Simulation summary

Calculations on Ba2CaRuO6 in Fm-3m with r2SCAN yield a d ln μ/d ln V of the magnetic moment μ of 0.06 and a bulk modulus of 122 GPa.
With r2SCAN+rVV10, we obtain for Pr(HPO3)(H2PO2)·2H2O in P212121 a 2p-projected electron count per O site in the occupied bands of 5.0 and a band center ε_2p − E_VBM of occupied O states of -2.52 eV.
Calculations on D88 Ti5Si3 with r2SCAN yield an EFG Vzz (Si) of 3.20 ×10²¹ V/m² and a (Vxx − Vyy)/Vzz at the Si site of 0.68.
With r2SCAN, we obtain for CaGa6 in P4/mmm a Drude plasma frequency of 5.36 eV, a Fermi velocity vF (rms) of 9.23 ×10⁵ m/s, a figure of merit ρ0λ of 16.5 ×10⁻¹⁶ Ω m², a minimum plasma frequency of 3.03 eV, a largest intraband plasma frequency of 6.21 eV and a resistivity × MFP along the best axis of 12.6 ×10⁻¹⁶ Ω m².